rutile HfO2(100) surface, 4.9 Å film by DFT-PBE => calculated electronic band gap 4.20 eV [measured: bulk HfO2 (amorphous): band gap = 5.7 eV (electron energy loss spectroscopy)]
Co3 Ru2 Si5(110) surface (space group P4/mmm), 8.1 Å film by DFT-PBEsol => density of states within about 0.2 eV of the Fermi energy 0.510 states/eV per atom
Pt3Sn (space group Cmmm), under -1.5% of biaxial strain in the (110) plane by DFT-r2SCAN => density of states within about 0.4 eV of the Fermi energy 0.294 states/eV per atom
Ag2 Cl5 Na3(11-20) surface (space group R-3m), 8.1 Å film by DFT-PBE => VBM depth below vacuum 5.70 eV
ordered Sn0.2Si0.8 (space group C2/m) by DFT-r2SCAN => average nearest-neighbor distance around Si (CN = 4) 2.426 Å
NiPt (space group R-3m), (10-10) surface, 3.9 Å film by PET-OMat-S (machine-learned potential) => surface formation energy 1.94 J/m2
FeSe (space group P4/nmm), sheet, 4 layers by DFT (LDA) (remark: doubtful) => density of states within about 0.2 eV of the Fermi energy 0.740 states/eV per atom
Sn1 Te1 (space group R-3m), neutral antisite tellurium on the tin sublattice (Te_Sn), under +0.75% of biaxial strain in the (0001) plane, 32-atom cell, Te-rich by DFT-PBEsol => formation energy E_f 0.62 eV
Te2 Zr1 (space group P-3m1), free-standing 2D crystal, 1 layer by PET-OMAD-S (machine-learned potential) (remark: doubtful: it includes the strain energy of another functional's geometry) => formation energy per atom -0.86 eV/atom
Br1 H2 Li1 O1 (space group Cmcm), neutral oxygen interstitial (O_i), 40-atom cell, from the pure elements by DFT-PBE => formation energy E_f 0.54 eV
Si3CGe2 (space group P3m1), (11-20) surface, 3.6 Å film by DFT (LDA) => VBM depth below vacuum 5.02 eV
Cu5 W1 (space group P6322) by DFT-PBEsol (remark: without LO-TO splitting) => highest optical phonon frequency at Γ 241 cm^-1